{"compound": "Ru2CoNi2Al3", "space_group": "R3m", "method": "PET-OMat-S (machine-learned potential)", "K_0 [GPa]": 182}
{"compound": "Ir3CuAl6", "space_group": "P3m1", "method": "r²SCAN", "DOS near E_F (about ±0.2 eV) [states/eV per atom]": 0.379}